## LaMg5Y2 (I4/mmm, No. 139), neutral yttrium vacancy, 40 atoms per supercell
PBEsol results
remark: doubtful: the average over energy may be far from the value at the Fermi level itself, and can even change the other way
mean density of states in a window of roughly ±0.4 eV centred on EF: 0.816 states/eV per atom

## Mo4Nb (I4/m, No. 87)
HSE06 results
mean density of states in a window of roughly ±0.4 eV centred on EF: 0.420 states/eV per atom

## Ti4MnSe8 (R-3m)
LDA results
remark: doubtful
mean density of states in a window of roughly ±0.4 eV centred on EF: 0.578 states/eV per atom
spin polarization near the Fermi level: -1.12 %

## LaPt6Ga4 (P-6m2), neutral La-on-Ga antisite (9-fold site), 33-atom cell
HISS results
mean density of states in a window of roughly ±0.4 eV centred on EF: 0.283 states/eV per atom